DFT results

At the r²SCAN level, an extra Sb atom in amorphous Ni60Nb40 (relaxed from the largest voids, mean over sites) (remark: this method missed its lab check; a learned potential made the glass; single hops understate the barrier to diffusion) shows a barrier of the easiest single hop of 1.67 eV. According to r²SCAN, Pd interstitial in a-Pd80Si20 (initially placed in the largest voids and relaxed, averaged over sites) (remark: this method missed its lab check; a learned potential made the glass; some hops end in hardly any well; single hops understate the barrier to diffusion) has a barrier of the easiest single hop of 0.92 eV. At the RPBE on r²SCAN geometries level, P interstitial in a-Cu50Zr50 (initially placed in the largest voids and relaxed, averaged over sites) (remark: the same calculation in r2SCAN missed its lab check; a learned potential made the glass; some hops end in hardly any well; single hops understate the barrier to diffusion) shows a barrier of the easiest single hop of 0.99 eV. At the r²SCAN level, an extra Hf atom in amorphous TiB2 (relaxed from the largest voids, mean over sites) (remark: this method missed its lab check; a learned potential made the glass; the glass settled further at some sites; other atoms move most in some hops; single hops understate the barrier to diffusion) shows a barrier of the easiest single hop of 2.27 eV and a solution energy at the easiest hop's saddle (against bulk Hf) of 1.93 eV. According to PBEsol on r²SCAN geometries, Ag interstitial in a-Mo2C (initially placed in the largest voids and relaxed, averaged over sites) (remark: the same calculation in r2SCAN missed its lab check; a learned potential made the glass; other atoms move most in some hops; single hops understate the barrier to diffusion) has a barrier of the easiest single hop of 2.26 eV and a solution energy at the easiest hop's saddle (against bulk Ag) of 4.58 eV. At the r²SCAN level, Si interstitial in a-Ta39Al14N47 (initially placed in the largest voids and relaxed, averaged over sites) (remark: this method missed its lab check; a learned potential made the glass; some hops end in hardly any well; single hops understate the barrier to diffusion) shows a barrier of the easiest single hop of 1.24 eV and a solution energy at the easiest hop's saddle (against bulk Si) of 2.92 eV.